| Formula | System | Theory | Remark | Vacuum level on the side the polarization points toward minus that on the opposite side [eV] |
|---|---|---|---|---|
| Pca2_1 HfO2 (001) slab in vacuum (6 cation layers) | polar axis c, with 1 × (Cl⁻ added on the positive face and H⁺ added on the negative face) per 26 Å² cell | PBEsol on r²SCAN+rVV10 geometries | not checked against measurements; sensitive to the arrangement of H | 0.39 |
| Pca2_1 ZrO2 (011) slab in vacuum (8 cation layers) | polar axis c, in-plane lattice relaxed, with areas as cut, with 1 × (OH⁻ added on the positive face and H⁺ added on the negative face) per 38 Å² cell | r²SCAN on r²SCAN+rVV10 geometries | not checked against measurements; sensitive to the arrangement of H | 0.86 |
| Pca2_1 Hf0.5Zr0.5O2 (111) slab in vacuum (3 cation layers) | polar axis c, Hf and Zr in alternate planes, with 4 × (O replaced by 2 F) on each face per 45 Å² cell | PBEsol on r²SCAN+rVV10 geometries | not checked against measurements; it may have no barrier to the lower form; only metastable | 0.18 |